{"compound": "(Zn, Ti)-codoped w-AlN with Zn on 16.7% and Ti on 16.7% of cation sites", "system": "(0001) film, εxx = εyy = 0%, single SQS cell (Al32Zn8Ti8N48), lowest unconstrained switching pathway found, 48 f.u. switched", "method": "HSE06 on r²SCAN+rVV10 geometries", "remark": "not checked against measurements", "switching barrier [meV per formula unit]": 88.1}
{"compound": "(Zn, Zr)-codoped w-GaN with Zn on 8.33% and Zr on 8.33% of cation sites", "system": "(0001) film, εxx = εyy = -2%, single SQS cell (Ga40Zn4Zr4N48), lowest unconstrained switching pathway found, 48 f.u. switched", "method": "PBEsol", "remark": "not checked against measurements", "switching barrier [meV per formula unit]": 107.7}
{"compound": "(Ca, Si)-codoped w-Al0.67Sc0.33N with Ca on 2.08% and Si on 2.08% of cation sites", "system": "zero stress, single Al30Sc16SiCaN48 SQS, homogeneous polarization switching via the nonpolar h-BN-like phase", "method": "LDA", "remark": "not checked against measurements", "switching barrier [meV per formula unit]": 57.5, "energy of the reversed state relative to the start, with the dopants left in place [meV per formula unit]": 10.1, "spontaneous polarization (half the charge switched along c) [μC/cm²]": 108.9}
{"compound": "wurtzite Al0.75Sc0.25N with Mg on 4.17% of the cation sites and Si on 4.17% of the cation sites", "system": "stress-free, one quasi-random Al32Sc12Si2Mg2N48 cell, uniform polarization reversal through the layered hexagonal structure", "method": "PBEsol", "remark": "not checked against measurements", "switching barrier [meV per formula unit]": 90.2, "energy of the reversed state relative to the start, with the dopants left in place [meV per formula unit]": 8.0, "spontaneous polarization (half the charge switched along c) [μC/cm²]": 115.0}
{"compound": "(Mg, Sn)-codoped w-GaN with Mg on 25% and Sn on 25% of cation sites", "system": "cell relaxed to zero stress, single Ga24Mg12Sn12N48 SQS, lowest-energy polarization inversion path found with no imposed uniformity, 48 f.u.", "method": "r²SCAN+rVV10", "remark": "not checked against measurements", "switching barrier [meV per formula unit]": 93.2}
{"compound": "polar orthorhombic (Pca21) Hf0.5Zr0.5O2 with Gd on 6.25% of the cation sites and compensating vacancies on 1.56% of the O sites", "system": "(001) film at +2% biaxial strain, one quasi-random Hf15Zr15Gd2O63 cell, uniform polarization reversal with oxygen crossing the cation planes, through Pbcm", "method": "HSE06 on r²SCAN+rVV10 geometries", "remark": "not checked against measurements", "switching barrier [meV per formula unit]": 185.7}
{"compound": "polar orthorhombic (Pca21) HfO2 with Nd on 6.25% of the cation sites and compensating vacancies on 1.56% of the O sites", "system": "(111) film at +2% biaxial strain, one quasi-random Hf30Nd2O63 cell, uniform polarization reversal through the tetragonal structure", "method": "r2SCAN", "remark": "not checked against measurements; the tetragonal structure is no minimum here, so the path may pass by others", "switching barrier [meV per formula unit]": 58.0, "energy of the reversed state relative to the start, with the dopants left in place [meV per formula unit]": 27.9, "spontaneous polarization (half the charge switched along c) [μC/cm²]": 40.6}
{"compound": "Sn-doped polar orthorhombic ZrO2 (Pca2₁) with Sn on 6.25% of cation sites", "system": "(001) film, 0% biaxial strain, Zr30Sn2O64 SQS cell, homogeneous polarization switching via the tetragonal phase", "method": "PBEsol", "remark": "not checked against measurements", "switching barrier [meV per formula unit]": 40.7, "energy of the reversed state relative to the start, with the dopants left in place [meV per formula unit]": 0.9, "spontaneous polarization (half the charge switched along c) [μC/cm²]": 52.4}